Computed values

crystal, symmetry, system, method, remark, "distance from the O atom to its nearest neighbour, Al (charge 0) [Å]", displacement of the O atom from the lattice site (charge 0) [Å], "distance from the O atom to its nearest neighbour, Al (charge -1) [Å]", displacement of the O atom from the lattice site (charge -1) [Å]
Al3GaP4, P-43m, "O replacing P, atomically ordered alloy", r²SCAN, this charge state isn't settled, 1.90, 0.64, 1.85, 0.84